Calculated properties

Hf–O rupture in Hf(OH)₃–OY(OH)₂(H₂O) by O–O-retaining H₂O₂ in aqueous medium (cluster model, doped or mixed HfO₂) (3 additional explicit waters, etchant concentration 1 mol/L, via initial coordination of the entering group to the metal) was studied in ωB97M-V/SMD//B3LYP-D4 (remark: this method missed its lab check; includes the metal's uptake of water; the metal may hold too few waters; forms with a further bridge, which can be much lower, were left out), where its ΔG of the product complex vs. separated reactants (25 °C) equals -102.9 kJ mol⁻¹.
Hf–O bond cleavage by F⁻ in the hafnium silicate cluster model Hf(OSiH₃)₂(OH)-OSiH₃ in aqueous solution (3 additional explicit waters, etchant concentration 1 mol/L, via initial coordination of the entering group to the metal) was studied in ωB97M-V/C-PCM//B3LYP-D4 (remark: this method missed its lab check; includes the metal's uptake of water; the metal may hold too few waters; forms with a further bridge, which can be much lower, were left out), where its ΔG of the product complex vs. separated reactants (25 °C) equals -84.0 kJ mol⁻¹.
Within ωB97M-V/C-PCM//B3LYP-D4, the aqueous cleavage of the In-O bond of [In(OH)3-OSi(OH)3]⁻ (a cluster model of a silicate of In) by HF with H3O⁺ (3 further explicit waters, etchant at 1 mol/L, its parts already together, a path on which the metal first binds the new group) (remark: this method missed its lab check; includes the metal's uptake of water; the metal may hold too few waters; forms with a further bridge, which can be much lower, were left out) is found to have a ΔG of the product complex vs. separated reactants (25 °C) of -120.7 kJ mol⁻¹.
the aqueous reaction of the HF₂⁻ ion with ZrF₃-NH₂ (a model cluster for the oxidised surface of zirconium nitride) that breaks the Zr–N bond (3 additional explicit waters, etchant concentration 1 mol/L, via initial coordination of the entering group to the metal) was studied in ωB97M-V/C-PCM//B3LYP-D4 (remark: this method missed its lab check; includes the metal's uptake of water; the metal may hold too few waters), where its ΔG of the product complex vs. separated reactants (25 °C) equals -249.1 kJ mol⁻¹.
Within PBE0-D3(BJ)/SMD//B3LYP-D4, the aqueous cleavage of the Si-N bond of Si(NH2)2(OH)-N(SiH3)2 (a cluster model of silicon nitride) by two HF (3 further explicit waters, etchant at 1 mol/L, its parts already together, associative path) (remark: this method missed its lab check) is found to have a ΔG of the product complex vs. separated reactants (25 °C) of -119.7 kJ mol⁻¹.
the aqueous cleavage of the In-O bond of In(OH)2(H2O)-OSi(OH)3 (a cluster model of a silicate of In) by HF with H3O⁺ (3 further explicit waters, etchant at 1 mol/L, its parts already together, a path on which the metal first binds the new group) was studied in ωB97M-V/C-PCM//B3LYP-D4 (remark: this method missed its lab check; includes the metal's uptake of water; the metal may hold too few waters; forms with a further bridge, which can be much lower, were left out), where its ΔG of the product complex vs. separated reactants (25 °C) equals -108.8 kJ mol⁻¹.
the aqueous cleavage of the Si-N bond of Si(OH)₃-NHSi(OH)₃ (a cluster model of silicon nitride) by the HO₂⁻ anion with its O-O bond intact (plus 3 explicit H2O, etchant conc. 1 M, proceeding associatively) was studied in LC-ωPBE-D3(BJ)/SMD//B3LYP-D4 (remark: this method missed its lab check), where its ΔG of the product complex vs. separated reactants (25 °C) equals -38.4 kJ mol⁻¹.
Within LC-ωPBE-D3(BJ)/SMD//B3LYP-D4, the cleavage of the Ge–Ge bond in Ge(GeH₃)(OH)₂-GeH₃ (Ge cluster model) by F⁻ in aqueous solution (plus 6 explicit H2O, etchant conc. 1 M, proceeding associatively) (remark: this method missed its lab check) is found to have a ΔG of the product complex vs. separated reactants (25 °C) of 38.5 kJ mol⁻¹.
Within r²SCAN-D4/SMD//B3LYP-D4, the cleavage of the Zr–O bond by HF in water for the Zr(OH)₃-OZr(OH)₃ cluster model of ZrO₂ (no added explicit water, 1 mol L⁻¹ etchant, pathway initiated by coordination of the incoming group at the metal) (remark: this method missed its lab check; includes the metal's uptake of water; the metal may hold too few waters; forms with a further bridge, which can be much lower, were left out) is found to have a ΔG of the product complex vs. separated reactants (25 °C) of -27.6 kJ mol⁻¹.
Within LC-ωPBE-D3(BJ)/SMD//B3LYP-D4, the cleavage of the In–As bond by HF in water for the In(OH)₂(H₂O)-AsH₂ cluster model of InAs (2 additional explicit waters, etchant concentration 1 mol/L, via initial coordination of the entering group to the metal) (remark: this method missed its lab check; includes the metal's uptake of water; the metal may hold too few waters) is found to have a ΔG of the product complex vs. separated reactants (25 °C) of 15.6 kJ mol⁻¹.
Si–C bond cleavage of Si(OH)₂F–CH₂SiH₃, a SiC/SiCO cluster model, by two HF in aqueous solution (with 3 extra water molecules treated explicitly, 1 mol L⁻¹ preassembled etchant, via an associative pathway) was studied in ωB97M-V/SMD//B3LYP-D4 (remark: this method missed its lab check), where its ΔG of the product complex vs. separated reactants (25 °C) equals -76.6 kJ mol⁻¹.
the aqueous cleavage of the Ge-Ge bond of Ge(OH)3-GeH3 (a cluster model of germanium) by NH2O⁻ (3 further explicit waters, etchant at 1 mol/L, associative path) was studied in ωB97M-V/SMD//B3LYP-D4 (remark: this method missed its lab check), where its ΔG of the product complex vs. separated reactants (25 °C) equals -23.7 kJ mol⁻¹.
Within DLPNO-CCSD(T)/CBS//B3LYP-D4 plus ωB97M-V/SMD solvation, the aqueous cleavage of the Si-Si bond of SiH2(OH)-SiH3 (a cluster model of silicon) by water (helped by NH3) (3 further explicit waters, etchant at 1 mol/L, associative path) (remark: this method missed its lab check) is found to have a ΔG of the product complex vs. separated reactants (25 °C) of -77.5 kJ mol⁻¹.
hydrolysis of the Si–O bond in the SiO₂ cluster model Si(OSiH₃)F₂-OSiH₃ by H2O in aqueous solution (with 1 more explicit water, in pure H2O, adduct-forming associative path) was studied in PBE0-D3(BJ)/SMD//B3LYP-D4 (remark: this method missed its lab check), where its ΔG of the product complex vs. separated reactants (25 °C) equals 22.6 kJ mol⁻¹.
Within ωB97M-V/C-PCM//B3LYP-D4, the aqueous cleavage of the Ge-O bond of Ge(GeH3)(OH)2-OGeH3 (a cluster model of germanium's native oxide) by HF with H3O⁺ (with 3 extra water molecules treated explicitly, 1 mol L⁻¹ preassembled etchant, via an associative pathway) (remark: this method missed its lab check) is found to have a ΔG of the product complex vs. separated reactants (25 °C) of 3.2 kJ mol⁻¹.
Within LC-ωPBE-D3(BJ)/SMD//B3LYP-D4, the aqueous cleavage of the B-N bond of B(NH2)(OH)-NHB(NH2)2 (a cluster model of boron nitride) by HF (3 further explicit waters, etchant at 1 mol/L, associative path) (remark: this method missed its lab check) is found to have a ΔG of the product complex vs. separated reactants (25 °C) of -56.2 kJ mol⁻¹.